Task: estimate the r2SCAN with the coupling to phonons result for tetragonal Al2Nb3 in P4/mbm, tetragonal.
Answer: Sommerfeld coefficient γ (r2SCAN, SOC-corrected where applicable) 4.98 mJ/(mol K²)

Task: estimate the DFT-HSE06 result for orthorhombic RbSb in P212121, orthorhombic.
Answer: net magnetization 0.00 μ_B/atom

Task: estimate the DFT-HSE06 result for Sr2GdRuO6 in P21/c (remark: without scattering by spins).
Answer: lattice contribution to the a-axis thermal conductivity at room temperature (HSE06 + BTE) 2.61 W/m·K, lattice thermal conductivity κb at room temperature from HSE06 BTE calculations 2.69 W/m·K, c-axis κl at room temperature obtained by solving the BTE at the HSE06 level 2.58 W/m·K, average lattice thermal conductivity without isotope scattering at room temperature from the Boltzmann transport equation using HSE06 2.72 W/m·K and κL along the highest-κL direction (BTE, HSE06, 300 K) 2.98 W/m·K

Q: What does DFT-r2SCAN give for orthorhombic Ta2Ge in Pnma, orthorhombic?
A: The RMS Fermi velocity vF,rms is 4.65 10⁵ m/s.

Q: What does DFT-r2SCAN give for CsBiO2 in C2/c?
A: The atomic volume is 24.6 A^3/atom.

Task: estimate the DFT-PBEsol result for tetragonal Zn2PI in I-42d, tetragonal (temperature: 300).
Answer: c-axis lattice thermal conductivity at room temperature (BTE, PBEsol) 1.81 W/m·K

Task: estimate the the Bethe-Salpeter equation (on r2SCAN's bands) result for monoclinic Ga2Sb2C4N2H16Se7 in C2/c, monoclinic.
Answer: Bethe-Salpeter binding energy Eb of the first singlet exciton 0.449 eV, energy of the first bright exciton relative to the lowest singlet exciton 14 meV, energy difference ΔE between the first non-dark singlet state and the lowest singlet state 14 meV, total oscillator strength f_tot of the first bright exciton 0.16 per nm³, f_osc (first bright exciton, optimal polarization) 0.5 per nm³ and ΔEST 184.7 meV

Task: estimate the DFT-r2SCAN result for trigonal Pd12Th3Dy in P-3m1, trigonal.
Answer: density ρ 12.26 g/cm^3, energy above the lowest-energy combination of other phases -7 meV/atom and electronic DOS g(EF) 0.14 per eV per atom

Task: estimate the r2SCAN+rVV10 result for trigonal Mg2CaAs2 in P-3m1, trigonal.
Answer: lattice thermal conductivity along the a axis at room temperature from the Boltzmann transport equation with r2SCAN 7.74 W/m·K, component of the lattice thermal conductivity tensor along b at room temperature (DFT-r2SCAN, BTE) 7.74 W/m·K, c-axis lattice thermal conductivity at room temperature from the Boltzmann transport equation with r2SCAN 6.42 W/m·K, Λ50 at room temperature (phonon BTE, r2SCAN) 28.9 nm, directionally averaged lattice thermal conductivity κl at room temperature for a monoisotopic composition (Peierls–Boltzmann equation, r2SCAN) 7.40 W/m·K and 4-phonon to total scattering rate ratio for heat-carrying modes (phonon BTE, r2SCAN, 300 K) 6.4 %

Task: estimate the DFT-r2SCAN result for the (112) surface of CaPtAl in Pnma.
Answer: specific surface energy 1.05 J m-2

Q: What does DFT-r2SCAN give for cubic Zn3Zr3C in Fd-3m, cubic?
A: The incompressibility is 134 GPa.

Task: estimate the DFT-r2SCAN result for orthorhombic Y3Te4 in Cmmm, orthorhombic.
Answer: incompressibility 46 GPa

Q: What does DFT-HSE06 give for Na3AlP2 in Ibam?
A: The computed minimum vertical gap between the valence and conduction bands is 2.32 eV, the density ρ is 1.95 g/cm^3 and the energy above the lowest-energy combination of other phases is -67 meV/atom.
In experiments on Na3AlP2 (Ibam), the density is 1.94 g/cm³ (orthorhombic, calculated from X-ray cell).

Task: estimate the DFT-r2SCAN result for orthorhombic Mg2OSe in Pmmn, orthorhombic.
Answer: shear modulus 55 GPa and E 138 GPa

Task: estimate the linear response in r2SCAN result for tetragonal MgNd2Ge2 in P4/mbm, tetragonal.
Answer: λ 0.27

Task: estimate the DFT-PBEsol result for orthorhombic Co3Tb2Ge5 in Ibam, orthorhombic (remark: 4f moments left out; the magnetic order is undecided).
Answer: largest local moment 0.46 μ_B, μ_0M_s 0.04 T, magnitude of the spin polarisation P at the Fermi energy 6 % and energy change from FM to the most stable non-FM ordering 1 meV per magnetic atom

Task: estimate the r2SCAN+rVV10 result for monoclinic AlY5 in C2/m, monoclinic.
Answer: shear modulus 29 GPa and E 71 GPa

Q: What does DFT-HSE06 give for ZnTe in F-43m?
A: The net magnetization is 0.00 μ_B/atom.

Task: estimate the DFT-HSE06 result for K2MnSe2 in Ibam.
Answer: computed bandgap energy 3.27 eV

Q: What does r2SCAN+rVV10 give for trigonal Mg3Se2S in P-3m1, trigonal (temperature: 300)?
A: The r2SCAN Boltzmann-transport lattice thermal conductivity κl along the best-conducting direction at room temperature is 5.44 W/m·K, the directionally averaged lattice thermal conductivity κl at room temperature for a monoisotopic composition (Peierls–Boltzmann equation, r2SCAN) is 5.46 W/m·K, the 4-phonon to total scattering rate ratio for heat-carrying modes (phonon BTE, r2SCAN, 300 K) is 10.2 %, the Λ50 at room temperature (phonon BTE, r2SCAN) is 20.7 nm, the lattice thermal conductivity along the a axis at room temperature from the Boltzmann transport equation with r2SCAN is 5.44 W/m·K and the component of the lattice thermal conductivity tensor along b at room temperature (DFT-r2SCAN, BTE) is 5.44 W/m·K.

Q: What does DFT-r2SCAN give for tetragonal RuZr4 in I4/m, tetragonal?
A: The net magnetization is 0.00 μ_B/atom.

Task: estimate the DFT-r2SCAN result for triclinic Nb4Na3O12 in P1, triclinic (remark: without LO-TO splitting).
Answer: highest Γ-point phonon frequency 946 cm⁻¹

Task: estimate the r2SCAN+rVV10 result for a (021)-oriented surface of monoclinic SnHf3O8 in P2, monoclinic.
Answer: specific surface energy 1.85 J m-2

Q: What does DFT-r2SCAN give for a (012)-oriented surface of orthorhombic BiY4S2 in Cmcm, orthorhombic?
A: The work function φ is 3.50 eV.